HSE06 hybrid DFT predicts that PtNi4CuAl4 in Amm2 has a density of states within about 0.2 eV of the Fermi level of 0.340 states/eV per atom. DFT (PBEsol) predicts that tetragonal V$_4$W$_3$ in I4/mmm has a density of states within about 0.4 eV of the Fermi level of 1.004 states/eV per atom. HSE06 hybrid DFT gives substitutional Ba on the Sr site (site 1 of 2) in orthorhombic Sr$_2$Bi$_2$O$_7$ in Imma (1/8 substitution) a substitution energy of 0.47 eV. HSE06 hybrid DFT gives monoclinic Ta$_3$TiC$_3$Si in Cm a density of states within about 0.4 eV of the Fermi level of 0.256 states/eV per atom. r2SCAN meta-GGA gives a (11$\bar{2}$0)-oriented rhombohedral Cs$_2$K$_2$HgSb$_2$ surface in R$\bar{3}$m (film thickness 6.1 Å) an electron affinity of 1.34 eV. DFT (PBEsol) predicts that substitutional Cu on the Zn site (site 2 of 2) in monoclinic HZn$_2$BO$_4$ in P2$_1$ (1/8 substitution) has a net spin moment of the cell of 1 μB and a largest spin moment on one atom of 0.605 μB. DFT (PBEsol) gives a (11$\bar{2}$0)-oriented rhombohedral Mg$_4$RhPd$_2$Au surface in R$\bar{3}$m (film thickness 11.1 Å) a work function of 4.22 eV. HSE06 hybrid DFT gives a (11$\bar{2}$0)-oriented hexagonal ZrAgAl surface in P6$_3$/mmc (film thickness 4.5 Å) a calculated band gap of 0.00 eV. WC predicts that orthorhombic Zr$_5$SnGe$_2$ in Fmmm has a density of states within about 0.4 eV of the Fermi level of 0.984 states/eV per atom. GAM gives hexagonal LiBC in P$\bar{6}$m2 a volume of 7.7 Å³/atom. BEEF-vdW predicts that the (100) surface of Mg2LaZn4 in I4/mmm (6.9 Å film) has a work function of 4.16 eV. HSE06 hybrid DFT gives tetragonal BSi$_2$P in I$\bar{4}$2d a volume of 15.1 Å³/atom.